First-principles data

compound, symmetry, system, method, remark, substitution energy [eV]
2H-TaSe2, P63/mmc, "Gd substituting for Ta, 1 in 8", HSE06+D3(BJ), doubtful: it includes the strain energy of another functional's geometry, -0.9
Al8CuAgW2, P312, "Ta_{W} (next to 9 Al and 3 Cu), 1 in 6", r²SCAN, -, -0.2
Al7Ag2Y2Sr, R-3m, "Cd_{Al} (7-fold site), 1 in 28", SevenNet-0 (machine-learned potential), -, 0.3
Sc2LaMg9, C2/m, "Zr_{Sc}, 1 in 6", HSE06, -, 0.6
Ag3NO3Se, R3c, "Bi_{Ag}, 1 in 12", r²SCAN, -, 0.7
CuSrBa, P1, "Zn_{Cu} (site 2 of 2), 1 in 12", PET-OMat-S (machine-learned potential), -, -0.2
Ni3MnSr2Ge4, C222, "Ag_{Ni} (5-fold site), 1 in 9", WC, doubtful: it includes the strain energy of another functional's geometry, 0.6
Al4Nb2La, I4/mmm, "vanadium on the Nb site, 1 in 8", SCAN+rVV10, doubtful: it includes the strain energy of another functional's geometry, 0.4
YCu6Ge2, P4/mmm, "Ga substituting for Ge, 1 in 8", PBEsol, -, 0.1
Nb4TaSr2O9, P4/mmm, "N_{O} (next to 2 Ta), 1 in 18", HSE06, doubtful: it includes the strain energy of another functional's geometry, 2.3
Ni2PtMo, Pnma, "Al_{Pt}, 1 in 8", HSE06, doubtful: it includes the strain energy of another functional's geometry, 0.0
Ba2Hg, I4/mmm, "In substituting for Hg, 1 in 9", N12, -, 0.2